Computed values

When Al2GaScP4 (Pm) is calculated with PET-OMat-S+D3(BJ) (machine-learned potential), the volume per atom is 21.4 Å³ per atom.
When Ni2GeSi (100) (P2_1) (4.6 Å film) is calculated with DFT (PBEsol), the average nearest-neighbor distance is 2.331 Å, the distance between the top and bottom atomic planes of the slab is 3.201 Å and the shortest interatomic distance d_min is 2.272 Å.
We ran DFT (PBE) on MnCdTe2 (11-20) (P3m1) (6.8 Å film) (remark: not the ground state) and found that its CBM depth below vacuum is 4.38 eV.
We ran TPSS on SnHfSe2S2 (P1) and found that its theoretical bandgap is 0.15 eV.
When wurtzite CdO (11-20) (P6_3mc) (7.3 Å film) is calculated with DFT (PBEsol), the E_vac − E_VBM is 6.00 eV.
We ran DFT (PBE) on FeB-type TiSi (001) (Pnma) (9.9 Å film) and found that its vacuum work function is 4.08 eV.
When LiNaS2 (010) (C2/m) (6.9 Å film) is calculated with DFT (PBEsol), the theoretical minimum direct energy gap is 1.097 eV.
When a substitutional Si impurity at the As site (Si(As)) in Al3NAs2 (I-4m2) (1 in 10) is calculated with DFT (PBE), the theoretical ε(lowest unoccupied) − ε(highest occupied) is 0.000 eV.
We ran DFT (PBE) on the (110) surface of TiAuAg2 (P4/mmm) (9.5 Å film) and found that its net spin moment is 0.33 μB per atom.
When InAlGa2O6 (R3) is calculated with LAK, the theoretical bandgap is 3.70 eV.
We ran PET-OMat-S (machine-learned potential) on MoZrSi (110) (Fmmm) (8.8 Å film) and found that its surface energy is 2.07 J m-2.
When Cd3Zn2S4Te (I-4m2) is calculated with Stillinger-Weber (force field), the GH is 27.86 GPa, the VRH-averaged elastic modulus E is 73.67 GPa, the C11 is 125.1 GPa, the C12 is 41.53 GPa, the C13 is 50.43 GPa and the C33 is 91.21 GPa.
We ran DFT (PBEsol) on a substitutional Mg impurity at the Sn site (Mg(Sn)) in Si2GeSn (P-4m2) (under +2% of biaxial strain in the (001) plane, 12.5% Mg) and found that its lattice parameter along the a axis is 4.156 Å, its length of lattice vector c is 5.732 Å, its average bond length at the dopant site (4 nearest neighbors) is 2.594 Å and its relative change in volume per atom is 0.652 %.
When neutral In on the As site (In(As)) (site 3 of 3) in In2PAs (P1) (24-atom cell, from the pure elements) is calculated with DFT (PBEsol) (remark: doubtful), the defect formation enthalpy ΔHf is 1.82 eV.
When a neutral H interstitial in Sn9Si3O16 (C222) (28-atom cell) is calculated with DFT (PBE) (remark: doubtful), the M_tot per cell is 0.498 μ_B and the largest local spin magnetic moment μ_spin is 0.094 μ_B.
When a (001) slab of sanmartinite (WZnO4) (5.0 Å film) is calculated with DFT (PBEsol), the E_vac − E_VBM is 7.92 eV.
We ran DFT (PBE) on Zr3SiGe2N8 (C2) and found that its theoretical bandgap is 1.57 eV.
When a (110) film of CoSi2 (about 9 Å thick, with Ti for the outermost Si) is calculated with DFT (PBEsol), the net spin moment is 0.03 μB per atom.
When PbSn2MgO4 (I4mm) is calculated with PBE+D3(BJ), the ΔHf is -1.54 eV per atom.
When ZnAu2SiO4 (P-3m1) is calculated with DFT-LDA (remark: doubtful: it includes the strain energy of another functional's geometry), the ΔHf is -1.18 eV per atom.
We ran r2SCAN meta-GGA on SiGe (100) (Ama2) (9.8 Å film, hydrogen-capped) and found that its surface energy referenced to the bulk and molecular H2 is 0.230 J m-2.
We ran PET-OMAD-S (machine-learned potential) on InAl3GaSb5 (Cm) and found that its bulk elastic modulus is 49 GPa.
We ran DFT (PBE) on WVSi4 (Cmmm) and found that its density of states N(E) averaged over approximately EF ± 0.2 eV is 0.324 states/eV per atom.
We ran DFT (PBEsol) on Ag4KCs3O4 (Imm2) and found that its volume per atom is 25.3 Å³ per atom.